First-principles data

formula & symmetry & case & method & static refractive index n(0) averaged over directions \\
\hline
BaPbTe2 & R-3m & - & GGA-PBEsol & 3.225 \\
magnesium metavanadate & C2/m & +1.6% (001) biaxial strain, out-of-plane dimension fixed & GGA-PBEsol & 2.008 \\